- In6Rh4Sc3Zr3 [No. 38], pressure: 16 GPa: r2SCAN meta-GGA volume 17.8 Å³/atom
- BaTeH6 [No. 5]: r2SCAN meta-GGA lowest optical phonon at the zone centre (negative if imaginary) 65.34 cm⁻¹
- VNO2Cl6 [Cmmm]: r2SCAN+D3(BJ) (remark: doubtful) mean electron effective mass 4.63 m_e
- PdCs2Te2 [No. 71]: HSE06 hybrid DFT calculated band gap 1.31 eV